r²SCAN run on crystalline InGaZnO4 (R3m) containing 4.9×10²⁰ cm⁻³ of substitutional W on 4% of the Ga positions, crystal with Ga and Zn in separate layers, periodic array of neutral dopants, at the undoped r2SCAN lattice, site symmetry 3m, no spin-orbit coupling (remark: not checked against measurements; another form is close in energy, and other methods may prefer it) finished: mean energy of the minority-spin W d level in the conduction band (above the valence band edge) = 4.37 eV, bottom of the minority-spin W d level in the conduction band (above the valence band edge) = 4.19 eV, top of the minority-spin W d level in the conduction band (above the valence band edge) = 4.58 eV, filling of the minority-spin W d level in the conduction band = 0.0 %, share on W of the minority-spin W d level in the conduction band = 55 %
harmonic transition-state theory on rev-vdW-DF2 run on reaction Ru(C6H6)(chd)* → Ru(C6H6)* + chd* on Ru(10-15) precovered with 5.9 CO per nm², 1.69 nm² cell, chd: 1,3-cyclohexadiene (remark: this method missed its lab check on clean surfaces' barriers; the barrier may be too high, as the path starts above the reactants' lowest state; any barrier to entering the layer is left out; DFT didn't follow the whole path; may be too fast, as any rise to the separated fragments isn't counted) finished: log10 of the reaction probability per collision from the gas (300 °C, if the layer doesn't block it) = 0.0
DLPNO-CCSD(T)/CBS//B3LYP-D4 plus ωB97M-V/SMD solvation run on the aqueous cleavage of the Si-H bond of SiH2(SiH3)-H (a cluster model of silicon) by water (helped by NH3), 3 further explicit waters, etchant at 1 mol/L, associative path (remark: this method missed its lab check) finished: Gibbs energy of the reactant complex relative to the separated reactants (25 °C) = 31.6 kJ/mol, Gibbs energy of the first transition state relative to the separated reactants (Si-O forms and H transfer, 25 °C) = 89.9 kJ/mol, Gibbs energy of the intermediate relative to the separated reactants (adduct, 25 °C) = 83.8 kJ/mol, Gibbs energy of the second transition state relative to the separated reactants (Si-N forms, Si-H breaks and H transfer, 25 °C) = 104.1 kJ/mol, Gibbs energy of the product complex relative to the separated reactants (25 °C) = -24.2 kJ/mol
HSE06 on r2SCAN geometries run on Ga interstitial in hydrogenated amorphous silicon carbonitride (a-SiCN:H, 21 at.% H), charge 0, mean over cells' lowest sites (remark: not checked against measurements; the glass is a bond-switching model; the guest binds to a flaw of the glass in some cells; the glass settled further in some cells) finished: solution energy (against a free Ga atom) = -1.63 eV
RPBE run on germanium dangling bond back-bonded to three germanium atoms near the interface of GeO2 with Ge(110), 0.8 Å into the Ge from interface 2, total charge 0, reaction: Ge• + H2 → Ge-H + H (remark: one path at one site in one model; the released atom ends up bonded, not free; not checked against measurements) finished: forward barrier = 1.42 eV, reverse barrier = 0.88 eV, reaction energy (final less initial state) = 0.54 eV
optB88-vdW//rev-vdW-DF2 run on Al(CH3)2I* → Al(CH3)2* + I* on Al/Cu-terminated η2-CuAl(001) (axes b < c < a) (remark: the same calculation in rev-vdW-DF2 missed its lab check) finished: activation barrier from the adsorbed reactant = 0.39 eV, energy of the transition state relative to the gas-phase reactant = -1.41 eV
optB88-vdW//rev-vdW-DF2 run on surface-bound CH on the (100) facet of rhodium, 1.16 nm² cell finished: mean formation energy per adsorbate (0.9 per nm², against CH4(g) and H2(g)) = 0.41 eV, mean formation energy per adsorbate (3.4 per nm², against CH4(g) and H2(g)) = 0.39 eV, mean formation energy per adsorbate (5.2 per nm², against CH4(g) and H2(g)) = 0.43 eV, mean formation energy per adsorbate (6.9 per nm², against CH4(g) and H2(g)) = 0.45 eV, mean formation energy per adsorbate (7.7 per nm², against CH4(g) and H2(g)) = 0.56 eV, mean formation energy per adsorbate (8.6 per nm², against CH4(g) and H2(g)) = 0.65 eV
PW6B95-D3(BJ)//ωB97X-D3(BJ) run on vapor-phase conversion of RhH(PF3)3 into RhH(SiH2Cl)Cl(PF3)3 via SiH2Cl2 oxidative addition (remark: the same calculation in ωB97M-V missed its lab check on transition metals' reaction enthalpies; the path may end in a higher isomer of the product) finished: reaction enthalpy at 298 K = -11.7 kJ/mol